{"compound": "Ge", "space_group": "Fm-3m", "system": "no spin", "method": "r2SCAN meta-GGA", "enthalpy of formation [eV/atom]": 0.58}
{"compound": "GdMnO4", "space_group": "I41/amd", "method": "r2SCAN meta-GGA", "enthalpy of formation [eV/atom]": -2.60}
{"compound": "SrZrGe2O7", "space_group": "C2", "method": "r2SCAN+rVV10", "enthalpy of formation [eV/atom]": -2.71}
{"compound": "antiperovskite Sr3BiN", "method": "r2SCAN+rVV10", "enthalpy of formation [eV/atom]": -1.11}
{"compound": "Cu16Zn7CoSn8S32", "space_group": "I-4", "method": "r2SCAN meta-GGA", "enthalpy of formation [eV/atom]": -0.56}
{"compound": "HgGa2Se2", "space_group": "R-3m", "method": "rev-vdW-DF2", "enthalpy of formation [eV/atom]": -0.42}
{"compound": "Sc3GeSe2", "space_group": "C2/m", "method": "r2SCAN+rVV10", "enthalpy of formation [eV/atom]": -1.63}
{"compound": "Ca7AlIr16O48", "space_group": "Cm", "method": "r2SCAN meta-GGA", "enthalpy of formation [eV/atom]": -1.37}
{"compound": "Bi3CuNb12O36", "space_group": "P1", "method": "r2SCAN meta-GGA", "enthalpy of formation [eV/atom]": -2.54}
{"compound": "Ca5Ge3", "space_group": "I4/mcm", "method": "r2SCAN meta-GGA", "enthalpy of formation [eV/atom]": -0.73}
{"compound": "RbHoTe2", "space_group": "R-3m", "method": "r2SCAN+rVV10", "enthalpy of formation [eV/atom]": -1.64}
{"compound": "Ti8C7N", "space_group": "Fm-3m", "method": "r2SCAN meta-GGA", "enthalpy of formation [eV/atom]": -1.12}
{"compound": "Fe7Ga3", "space_group": "C2/m", "method": "r2SCAN meta-GGA", "enthalpy of formation [eV/atom]": -0.06}
{"compound": "Ta3Fe8Ga", "space_group": "P3m1", "method": "r2SCAN meta-GGA", "enthalpy of formation [eV/atom]": -0.07}
{"compound": "alpha-GaPO4", "space_group": "P3121", "measured": "formation enthalpy -1413 kJ/mol, or -2.441 eV/atom (trigonal)", "method": "r2SCAN+rVV10", "enthalpy of formation [eV/atom]": -2.34}
{"compound": "Na2Mo2O5(SeO3)2", "space_group": "C2/c", "method": "HSE06 hybrid DFT", "enthalpy of formation [eV/atom]": -1.56}
{"compound": "Mg8Pt4B", "space_group": "Fd-3m", "method": "r2SCAN meta-GGA", "enthalpy of formation [eV/atom]": -0.70}
{"compound": "Ba8Zn7SnAs8F8", "space_group": "I-4m2", "method": "r2SCANh", "enthalpy of formation [eV/atom]": -2.09}
{"compound": "SrBrCl", "space_group": "F-43m", "method": "r2SCAN meta-GGA", "enthalpy of formation [eV/atom]": -2.62}
{"compound": "Ba8PbZn15O24", "space_group": "Fmm2", "method": "r2SCANh", "enthalpy of formation [eV/atom]": -1.99}
{"compound": "orthorhombic CaTiO3", "space_group": "Pnma", "measured": "formation enthalpy -3.4379 eV/atom (298 K)", "method": "r2SCAN+rVV10", "enthalpy of formation [eV/atom]": -3.51}
{"compound": "NaLi2Sb", "space_group": "Fm-3m", "method": "r2SCAN+rVV10", "enthalpy of formation [eV/atom]": -0.69}
{"compound": "ordered Mg0.5Zn0.5", "space_group": "Pmma", "measured": "MgZn (phase not stated): formation enthalpy -17.6 kJ/mol", "method": "r2SCAN meta-GGA", "enthalpy of formation [eV/atom]": -0.08}
{"compound": "monoclinic gallium oxide", "measured": "formation enthalpy -1080 kJ/mol (298 K)", "method": "PBE0", "enthalpy of formation [eV/atom]": -1.97}